Simulation summary

compound & symmetry & method & calculated least direct gap by G0W0 with spin-orbit coupling [eV] & calculated excess of the least direct gap over the band gap by G0W0 with spin-orbit coupling [eV] \\
\hline
LiBiS$_{2}$ & No. 166 & G0W0 from r²SCAN (with r²SCAN's spin-orbit coupling added) & 1.47 & 0.00 \\
InGaS$_{3}$ & No. 164 & G0W0 from r²SCAN (with r²SCAN's spin-orbit coupling added) & 1.96 & 0.00 \\
YAs$_{2}$O$_{4}$I & No. 38 & G0W0 from r²SCAN (with r²SCAN's spin-orbit coupling added) & 3.51 & 0.05 \\
NaSbP$_{2}$Se$_{6}$ & No. 146 & G0W0 from r²SCAN (with r²SCAN's spin-orbit coupling added) & 2.38 & 0.26 \\
Na2Te2O7 & Imma & G0W0 from r²SCAN (with r²SCAN's spin-orbit coupling added) & 3.56 & 0.02 \\
NaSbSe2 & R-3m & G0W0 from r²SCAN (with r²SCAN's spin-orbit coupling added) & 1.43 & 0.25 \\
CsTlO & C2/m & G0W0 from r²SCAN (with r²SCAN's spin-orbit coupling added) & 3.03 & 0.30 \\
ZnMoTeO6 & P21212 & G0W0 from r²SCAN (with r²SCAN's spin-orbit coupling added) & 4.91 & 0.10 \\